| formula | space group | system | method | remark | result |
|---|---|---|---|---|---|
| orthorhombic Au2 Bi1 In1 | Pmmm | - | HSE06 hybrid DFT | - | theoretical E_gap 0.00 eV |
| orthorhombic In1 N3 Sc1 Y1 | Imm2 | uniaxial strain ∥ [001]: +0.75% | DFT (PBEsol) | - | average electron effective mass 0.38 m_0 |
| hexagonal Al1 Cr1 Hf4 N2 | P-6m2 | - | MACE-MPA-0 (machine-learned potential) | - | C44 57.30 GPa; Poisson's ratio (Voigt–Reuss–Hill average) 0.269; polycrystalline longitudinal sound velocity 4.459 km/s; polycrystalline transverse sound velocity 2.507 km/s; θD from the mean sound velocity 334.4 K |
| triclinic Cd3 O8 P2 | P-1 | - | SCAN+rVV10 | - | theoretical lowest direct band-gap energy E_dir 3.188 eV |
| hexagonal F1 Ga1 Se1 | P63mc | - | HSE12 | - | average electron effective mass 0.10 m_0 |
| ZnInPS | R3m | - | DFT (PBEsol) | - | harmonic mean of the directional hole effective masses 0.203 m_0 |
| Zn2GaAl | C2/m | +1.2% biaxial strain in the (001) plane | HSE06 hybrid DFT | doubtful: the k-mesh, or the interpolation on it, may be too coarse | electronic density of states near the Fermi level (within about 0.2 eV) 0.288 states/eV per atom; mean Fermi speed 14.16 10⁵ m/s |
| tetragonal Cr1 Cu2 N1 Zn1 | P4/mmm | under biaxial strain of -4.5% in the (001) plane, other dimensions fixed | DFT (PBEsol) | - | net spin moment 0.20 Bohr magnetons per atom |